Computed values

Crystal, System, Method, Remark, Result
amorphous InGaO_x (In/Ga = 1/2), "Ga atom (bonded to 4 O; 3.37 Å from the defect) at an O vacancy holding one H (charge -1; as H on metal; the missing O was bonded to 1 In and 3 Ga; nearest metals Ga at 1.7 Å, Ga at 1.9 Å, Ga at 2.2 Å, In at 2.5 Å and Ga at 3.4 Å)", LAK on r2SCAN geometries, "such values missed their lab check; a learned potential made the glass; it may ionize in a larger cell; metals trap two of the electrons, and in HSE06 such forms are almost never as stable as charge +1", ⁷¹Ga quadrupolar coupling constant C_Q -16.1 MHz
amorphous GaZnO_x (Ga/Zn = 2/1), "Ga atom (bonded to 4 O; 2.69 Å from the defect) at an O vacancy (charge 0; the missing O was bonded to 3 Ga; nearest metals Ga at 1.4 Å, Ga at 1.9 Å, Ga at 2.7 Å, Zn at 3.2 Å and Ga at 3.5 Å)", r²SCAN, such values missed their lab check; a learned potential made the glass, ⁷¹Ga quadrupolar coupling constant C_Q 42.9 MHz; electric field gradient asymmetry parameter 0.35
amorphous GaZnO_x (Ga/Zn = 1/2), "Ga atom (bonded to 4 O; 2.69 Å from the defect) at interstitial H (charge -1; as H on metal; nearest metals Zn at 1.7 Å, Ga at 1.8 Å, Ga at 2.7 Å, Zn at 2.8 Å and Zn at 3.0 Å)", LAK on r2SCAN geometries, such values missed their lab check; a learned potential made the glass; usually not the lowest form at this charge; includes a lasting rearrangement of the glass, ⁷¹Ga quadrupolar coupling constant C_Q 17.0 MHz
amorphous InGaO_x (In/Ga = 1/5), "Ga atom (bonded to 5 O; 3.05 Å from the defect) at an O vacancy holding one H (charge -1; as H on metal; the missing O was bonded to 3 Ga; nearest metals Ga at 1.6 Å, Ga at 1.8 Å, Ga at 2.5 Å, Ga at 3.4 Å and Ga at 3.6 Å)", HSE06 on r2SCAN geometries, "such values missed their lab check; a learned potential made the glass; metals trap two of the electrons, and in HSE06 such forms are almost never as stable as charge +1; the sign means little, as η is near 1", ⁷¹Ga quadrupolar coupling constant C_Q 12.6 MHz
amorphous oxide with a metal composition of In:Ga:Zn = 2:3:1, "Ga atom (bonded to 4 O; to 5 O without the defect; 2.10 Å from the defect) at an O vacancy (charge +2; the missing O was bonded to 2 In and 2 Ga; nearest metals Ga at 2.1 Å, In at 2.3 Å, Ga at 2.4 Å, In at 2.7 Å and Ga at 3.3 Å)", r²SCAN, "such values missed their lab check; a learned potential made the glass; the sign means little, as η is near 1", ⁷¹Ga quadrupolar coupling constant C_Q 17.3 MHz; electric field gradient asymmetry parameter 0.92
amorphous oxide with a metal composition of In:Ga:Zn = 3:2:1, "Ga atom (bonded to 4 O; 3.74 Å from the defect) at an O vacancy (charge +2; the missing O was bonded to 2 In and 1 Ga; nearest metals Ga at 2.1 Å, In at 2.4 Å, In at 2.4 Å, In at 3.5 Å and Ga at 3.7 Å)", HSE06 on r2SCAN geometries, such values missed their lab check; a learned potential made the glass, ⁷¹Ga quadrupolar coupling constant C_Q 4.8 MHz
amorphous GaZnO_x (Ga/Zn = 5/1), "Ga atom (bonded to 5 O; 2.59 Å from the defect) at an O vacancy (charge +2; the missing O was bonded to 3 Ga; nearest metals Ga at 2.6 Å, Ga at 2.7 Å, Ga at 2.8 Å, Ga at 3.0 Å and Ga at 3.4 Å)", r²SCAN, such values missed their lab check; a learned potential made the glass, ⁷¹Ga quadrupolar coupling constant C_Q 34.7 MHz; electric field gradient asymmetry parameter 0.53
amorphous GaZnO_x (Ga/Zn = 1/1), "Ga atom (bonded to 4 O; 3.86 Å from the defect) at interstitial H (charge -1; as H on metal; nearest metals Zn at 1.6 Å, Zn at 1.6 Å, Ga at 2.7 Å, Ga at 3.0 Å and Ga at 3.4 Å)", r²SCAN, such values missed their lab check; a learned potential made the glass; usually not the lowest form at this charge; includes a lasting rearrangement of the glass, ⁷¹Ga quadrupolar coupling constant C_Q 8.0 MHz; electric field gradient asymmetry parameter 0.36
Ga2O3 in the amorphous phase, "Ga atom (bonded to 5 O; to 4 O without the defect; 3.64 Å from the defect) at an O vacancy (charge 0; the missing O was bonded to 3 Ga; nearest metals Ga at 1.4 Å, Ga at 1.7 Å, Ga at 2.3 Å, Ga at 3.3 Å and Ga at 3.4 Å)", LAK on r2SCAN geometries, such values missed their lab check; a learned potential made the glass; includes a lasting rearrangement of the glass, ⁷¹Ga quadrupolar coupling constant C_Q -24.0 MHz
amorphous In-Ga-Zn oxide (In:Ga:Zn = 1:4:1), "Ga atom (bonded to 4 O; 3.96 Å from the defect) at an O vacancy holding one H (charge +1; as H on metal; the missing O was bonded to 2 Ga and 1 Zn; nearest metals Ga at 1.7 Å, Ga at 2.2 Å, Zn at 2.7 Å, Ga at 2.9 Å and Ga at 3.5 Å)", LAK on r2SCAN geometries, "such values missed their lab check; a learned potential made the glass; the sign means little, as η is near 1", ⁷¹Ga quadrupolar coupling constant C_Q -17.8 MHz
amorphous InGaO_x (In/Ga = 1/1), "Ga atom (bonded to 5 O at 1.84 to 2.05 Å), defect-free, quenched sample 6", HSE06 on r2SCAN geometries, such values missed their lab check; a learned potential made the glass, ⁷¹Ga quadrupolar coupling constant C_Q 11.3 MHz
amorphous InGaZnO4 of low density (4.75 g/cm³), "Ga atom (bonded to 4 O; 3.76 Å from the defect) at two interstitial H from a split H2 (charge 0; as one H on metal and a hydroxyl; the metals nearest to either H are Zn at 1.9 Å, In at 1.9 Å, Ga at 2.4 Å, In at 2.5 Å and Zn at 3.2 Å)", LAK on r2SCAN geometries, "such values missed their lab check; a learned potential made the glass; the sign means little, as η is near 1", ⁷¹Ga quadrupolar coupling constant C_Q -15.7 MHz
amorphous InGaO_x (In/Ga = 2/1), "Ga atom (bonded to 5 O; 3.48 Å from the defect) at interstitial H (charge -1; as a hydroxyl; nearest metals In at 2.8 Å, In at 2.8 Å, In at 3.0 Å, In at 3.0 Å and In at 3.2 Å)", LAK on r2SCAN geometries, "such values missed their lab check; a learned potential made the glass; metals trap two of the electrons, and in HSE06 such forms are almost never as stable as charge +1; includes a lasting rearrangement of the glass", ⁷¹Ga quadrupolar coupling constant C_Q -18.3 MHz
amorphous In-Ga-Zn oxide (In:Ga:Zn = 1:2:1), "Ga atom (bonded to 4 O; 3.45 Å from the defect) at an O vacancy (charge 0; the missing O was bonded to 1 In and 2 Zn; nearest metals Zn at 1.6 Å, In at 1.6 Å, Zn at 1.9 Å, Ga at 3.4 Å and Ga at 3.6 Å)", LAK on r2SCAN geometries, such values missed their lab check; a learned potential made the glass, ⁷¹Ga quadrupolar coupling constant C_Q 22.1 MHz